Within HSE, the N self-interstitial next to Mn on the Ga site (N_i–Mn_Ga) in wurtzite GaN [No. 186] (charge 0, spin 5/2, about C1 symmetry, nucleus: Ga with 4 N at 1.85 to 1.92 Å, 3.62 Å from the atom with the most spin) (remark: a state with opposed spins is lower; not HSE06's ground state) is found to have a quadrupole coupling eQVzz/h of ⁶⁹Ga of 24.7 MHz, a field-gradient asymmetry η of 0.12, a net spin on the atom (in its Voronoi cell) of -0.013 electrons, a net s spin on the atom (in its PAW sphere) of -0.007 electrons, a net p spin on the atom (in its PAW sphere) of -0.021 electrons and a net d spin on the atom (in its PAW sphere) of 0.005 electrons.